Relaxed structures from a DFT study of the aqueous cleavage of the Si-N bond of Si(NHSiH3)3-NH2 (a cluster model of silicon nitride) by H3PO4 with H3O⁺; 3 further explicit waters, its parts already together

They can include metastable forms and fragments. Learned potentials proposed many of the starting structures.

An intermediate (26 H, 4 N, 8 O, 1 P and 4 Si atoms, charge +1, singlet), relaxed in B3LYP-D4 in a continuum of water:
43
pbc="F F F"
Si 1.132 -2.441 -2.004
N 1.239 -2.173 -0.294
Si 0.986 -0.754 0.642
N -0.436 -0.283 1.492
Si -1.204 -0.732 2.978
N 2.334 0.41 0.78
Si 2.285 1.693 1.989
N 1.672 -1.753 2.255
O 0.617 0.938 -3.302
P 0.671 1.284 -1.797
O 2.146 1.661 -1.49
O -0.292 2.466 -1.572
O 0.295 0.091 -0.908
O -2.442 -0.493 -1.573
O -1.718 0.348 -4.098
O -3.611 1.187 0.281
O -1.57 2.887 0.505
H 2.043 -1.561 -2.776
H 1.552 -3.849 -2.221
H -0.238 -2.277 -2.547
H 1.555 -3.003 0.205
H -1.037 0.322 0.933
H -0.405 -0.323 4.162
H -1.398 -2.203 3.08
H -2.523 -0.059 3.015
H 3.241 -0.069 0.784
H 3.596 2.379 1.964
H 2.029 1.169 3.353
H 1.206 2.634 1.616
H 1.139 -2.6 2.486
H 1.726 -1.197 3.115
H 2.631 -2.073 2.082
H 2.401 1.193 -0.579
H -0.796 2.613 -0.644
H -3.264 0.519 -0.358
H -2.693 -1.428 -1.517
H -1.514 -0.457 -1.264
H -1.714 -0.39 -4.728
H -0.324 0.705 -3.68
H -3.807 0.692 1.091
H -2.106 -0.017 -3.263
H -1.061 2.687 1.306
H -2.344 2.253 0.501

The reactants' complex (26 H, 4 N, 8 O, 1 P and 4 Si atoms, charge +1, singlet), relaxed in B3LYP-D4 in a continuum of water:
43
pbc="F F F"
Si 1.439 -2.348 -1.818
N 1.237 -2.349 -0.089
Si 1.199 -1.126 1.082
N -0.249 -0.423 1.615
Si -1.219 -0.445 3.051
N 2.383 0.099 0.83
Si 2.438 1.528 1.867
N 1.778 -2.073 2.583
O 0.424 1.272 -3.445
P 0.41 1.376 -1.886
O 1.935 1.572 -1.531
O -0.345 2.707 -1.569
O -0.153 0.194 -1.171
O -2.665 -0.421 -1.855
O -1.934 0.651 -4.31
O -3.569 1.041 0.32
O -1.58 2.838 0.652
H 2.28 -1.203 -2.22
H 2.139 -3.611 -2.168
H 0.161 -2.33 -2.568
H 0.976 -3.27 0.274
H -0.672 0.091 0.833
H -1.464 0.935 3.536
H -0.488 -1.211 4.087
H -2.536 -1.085 2.804
H 3.308 -0.255 0.567
H 3.745 2.18 1.629
H 2.307 1.16 3.299
H 1.331 2.436 1.501
H 1.17 -2.868 2.828
H 1.862 -1.503 3.435
H 2.711 -2.474 2.415
H 2.19 1.001 -0.751
H -0.818 2.754 -0.65
H -3.325 0.453 -0.434
H -2.844 -1.374 -1.847
H -1.719 -0.319 -1.572
H -1.917 -0.027 -5.003
H -0.489 1.042 -3.85
H -3.84 0.444 1.034
H -2.315 0.205 -3.514
H -0.988 2.595 1.38
H -2.29 2.142 0.628
